Simulation summary

MACE-MPA-0 (machine-learned potential) gives trigonal Mn2AlSi2 (space group No. 164) (remark: not the ground state; without LO-TO splitting) a top zone-centre optical mode of 368 cm⁻¹.
PBEsol predicts that tetragonal CuNiZn2 (space group No. 123) has a N(E) within ~0.2 eV of EF of 0.390 states/eV per atom and an avg. Fermi velocity vF of 6.804 10⁵ m/s.